Simulation summary

Within DFT (PBEsol), Ga incorporated on the As sublattice (Ga(As)) in Hf4IrAs (P4/mcc, tetragonal) (substituted fraction x = 1/4) is found to have a substitutional energy of 0.9 eV.